Computed values

compound  space group  case  method  remark  result
YSc3Cu4  No. 123  titanium incorporated on the scandium sublattice (Ti_Sc) (site 1 of 3), 1 in every 12 substituted  DFT-r2SCAN  -  length of lattice vector a 4.636 angstrom; c-axis length 6.602 angstrom; average nearest-neighbor distance at the 8-coordinate dopant site 2.650 angstrom; per-atom volume change ΔV/V0 -0.931 %
(001) In4Bi surface  No. 12  t_film = 16.5 Å  DFT-HSE06  -  vacuum work function 3.94 eV
Sc3PdAg2  No. 123  neutral palladium vacancy (V_Pd), calculated in a cell of 24 atoms  AM05  -  DOS near EF (about ±0.4 eV) 1.013 states/eV per atom
Sr2SiF8  No. 12  -  DFT-HSE06  -  shortest interatomic distance d_min 1.654 angstrom
Sr4IrO6  No. 167  chlorine incorporated on the oxygen sublattice (Cl_O), doped with 8.33% chlorine  HSEsol  doubtful: the cells may differ in a second way, such as a distortion that only some of them made, so their differences needn't come from the stated change  theoretical occupied-unoccupied gap 1.267 eV
(001) CrB-type YSi surface  -  t_film = 17.1 Å  DFT-r2SCAN  -  average nearest-neighbor distance 2.706 angstrom; film thickness (nucleus to nucleus) 15.47 angstrom; shortest interatomic distance d_min 2.404 angstrom
Hf5MoFe4  P4/mmm  (110) surface, 8.8 Å film  DFT-r2SCAN  -  vacuum work function 4.52 eV
Hf2Ta3Si4  P21/c  -  DFT-r2SCAN  -  volume per atom 16.2 Å³ per atom
α-V2O5  Pmmn  As substituting for O (1-fold site), 1 in 20  DFT-PBEsol  -  cell spin magnetic moment 5 μ_B; maximum site-projected spin moment 0.890 μ_B
WMo3S6Se2  No. 44  neutral sulfur vacancy (V_S) (site 2 of 3), vs. pure elements, 24 atoms/cell  rVV10  -  E_f 3.07 eV
MgZn5GeO8  No. 71  -  MACE-MPA-0 (machine-learned potential)  -  volume per atom 10.7 Å³ per atom
TiS  No. 194  cobalt incorporated on the titanium sublattice (Co_Ti), 1 in every 18 substituted  DFT-HSE06  doubtful: the cells may be in different spin or electronic states, so their differences needn't come from the stated change  cell spin magnetic moment 4.906 μ_B
Ta5Nb2C7  No. 166  boron incorporated on the carbon sublattice (B_C) (site 2 of 4), doped with 4.76% boron  DFT-r2SCAN  -  DOS near EF (about ±0.4 eV) 0.313 states/eV per atom
Ca2MgO3  P-3m1  (11-20) surface, 6.5 Å film  DFT-HSE06  -  theoretical smallest valence-to-conduction band gap at the same k-point 3.562 eV
LaZrCo10  No. 47  neutral cobalt vacancy (V_Co) (site 1 of 5), vs. pure elements, 24 atoms/cell  DFT-r2SCAN  doubtful: it includes the strain energy of another functional's geometry  E_f 1.36 eV
CuMoO4-III  No. 2  hafnium incorporated on the copper sublattice (Hf_Cu), 1 in every 4 substituted  DFT-HSE06  not the ground state; doubtful: it includes the strain energy of another functional's geometry  substitutional energy -6.50 eV
Zr7As4  No. 2  neutral zirconium vacancy (V_Zr) (site 3 of 8), calculated in a cell of 44 atoms  DFT-r2SCAN  -  average nearest-neighbor outward relaxation at the defect site 0.020 angstrom; maximum atomic displacement in the host lattice 0.103 angstrom
(001) VTaO4 surface  No. 14  t_film = 5.0 Å  DFT-r2SCAN  -  surface energy γ 1.38 J/m^2
La2OSe2  Cmc21  (100) surface, 4.2 Å film  DFT-PBEsol  -  IP 5.79 eV
KBaTa2O6  No. 225  neutral potassium self-interstitial (K_i), calculated in a cell of 30 atoms  DFT-r2SCAN  -  maximum atomic displacement in the host lattice 1.085 angstrom
Hg2Ge2P3As  No. 5  selenium incorporated on the phosphorus sublattice (Se_P) (site 2 of 2), 1 in every 12 substituted  r2SCAN+SOC  -  theoretical occupied-unoccupied gap 0.000 eV
(001) ScAgTe2 surface  No. 113  t_film = 9.1 Å  DFT-PBEsol  -  IP 5.34 eV
NaLiBe2As2  No. 164  neutral sodium vacancy (V_Na), vs. pure elements, 54 atoms/cell  DFT-r2SCAN  doubtful  E_f 2.19 eV
Ca3Pd4Sn2  C2/m  (010) surface, 4.5 Å film  DFT-r2SCAN  -  surface energy γ 0.95 J/m^2
V3B2  No. 127  tin incorporated on the vanadium sublattice (Sn_V) (12-fold site), 1 in every 18 substituted  DFT-PBEsol  -  substitutional energy 2.46 eV
Hf2Co2Pt2ZnAl  No. 115  lithium incorporated on the zinc sublattice (Li_Zn), 1 in every 4 substituted  DFT-PBEsol  -  DOS near EF (about ±0.4 eV) 0.574 states/eV per atom; spin polarization near the Fermi level -6.26 %; cell spin magnetic moment 8.838 μ_B; maximum site-projected spin moment 1.019 μ_B
(11-20) BaSrPt surface  No. 156  t_film = 11.0 Å  r2SCAN+D3(BJ)  -  surface energy γ 0.65 J/m^2
Cu3Si  No. 59  neutral copper vacancy (V_Cu) (site 2 of 2), 32-atom cell, Si-rich growth conditions  DFT-PBEsol  -  E_f 0.62 eV
Ga2TeSe  P3m1  -  rev-vdW-DF2  -  formation energy from the elements -0.42 eV per atom
(100) Y4AsTe3 surface  No. 139  t_film = 6.0 Å  DFT-r2SCAN  -  surface energy γ 0.41 J/m^2
ZrPtSe2Te2  P3m1  Cl substituting for Se (next to 3 Zr), 1 in 8  HSE06+D3(BJ)  -  DOS near EF (about ±0.4 eV) 0.209 states/eV per atom
Sc3FeC3  No. 63  -  HISS  -  DOS near EF (about ±0.4 eV) 0.274 states/eV per atom; spin polarization near the Fermi level 18.07 %; maximum site-projected spin moment 2.170 μ_B